DFT results

Formula	Space group	Case	Method	Remark	Result
monoclinic MgHg<sub>2</sub>S<sub>3</sub>	Cm	Cm-ordered	LDA	-	harmonic mean of the directional hole effective masses 0.197 m_e
trigonal CsZnBiBr<sub>6</sub>	P-31c	-	PET-MAD-S 1.6 (machine-learned potential)	without LO-TO splitting	top zone-centre optical mode 186 cm⁻¹
triclinic ordered Ba<sub>0.5</sub>Sr<sub>0.5</sub>HBr<sub>2</sub>	P1	P1 site ordering, fraction of unlike pairs = 58%	PBE0	-	calculated band gap 6.4 eV
orthorhombic Ca<sub>4</sub>AgSnN<sub>2</sub>	Amm2	-	LAK	-	electronic DOS in a window of about ±0.2 eV centered on the Fermi energy 0.241 states/eV per atom